Computed values

Task: estimate the transition-state theory on RPBE with PBEsol's prefactor result for a single Fe atom adsorbed at the B step edge (triangular microfacet) of Ti(0001) (remark: the same calculation in r2SCAN+rVV10 missed its lab check on barriers; the adatom is metastable, as it's lower once it enters or rearranges the surface; functionals disagree on its spin).
Answer: k_hop,down per path (T = 25 °C) 3e-10 s⁻¹, k_hop,down per path (T = 100 °C) 7.6e-06 s⁻¹, k_hop,down per path (T = 250 °C) 0.81 s⁻¹ and k_hop,down per path (T = 400 °C) 490 s⁻¹

Q: What does transition-state theory on r2SCAN+rVV10 give for a single Al adatom at an W-substituted B-type step of Al(111), with every second edge atom replaced by W (remark: this method missed its lab check on barriers; the added element's arrangement is assumed; only a scale, as the barrier is under 3 kT)?
A: The k_hop,down per path (T = 250 °C) is 3.3e+11 s⁻¹ and the k_hop,down per path (T = 400 °C) is 5.2e+11 s⁻¹.

Task: estimate the transition-state theory on r2SCAN+rVV10 with PBEsol's prefactor result for one Ti adatom at the A step of Zr(0001), the step with a square microfacet (remark: this method missed its lab check on barriers; functionals disagree on its spin; the slab's magnetism may be an artefact).
Answer: k_hop,down per path (T = 25 °C) 0.058 s⁻¹, k_hop,down per path (T = 100 °C) 26 s⁻¹, k_hop,down per path (T = 250 °C) 27000 s⁻¹ and k_hop,down per path (T = 400 °C) 1.3e+06 s⁻¹

Task: estimate the transition-state theory on r2SCAN+rVV10 result for a single Fe adatom at a densely packed step edge of Au(100) (remark: this method missed its lab check on barriers).
Answer: k_hop,down per path (T = 25 °C) 3.6e-07 s⁻¹, k_hop,down per path (T = 100 °C) 0.0025 s⁻¹, k_hop,down per path (T = 250 °C) 62 s⁻¹ and k_hop,down per path (T = 400 °C) 17000 s⁻¹